Simulation summary

InGaZnO4 in a low-density amorphous state at 5.24 g/cm³, 13 O atoms (those within 4 Å of the defect) at an O vacancy holding one H (charge +1; as H on metal; the missing O was bonded to 2 In, 1 Ga and 1 Zn; nearest metals Ga at 1.8 Å, Zn at 2.0 Å, In at 2.5 Å, In at 3.1 Å and In at 3.7 Å)
functional: DFT-r2SCAN
remark: not checked against measurements; a learned potential made the glass; without the cell's charged background, about 0.2 eV higher per unit of positive charge
mean initial-state O 1s binding-energy shift (relative to the same atoms without the defect): -0.06 eV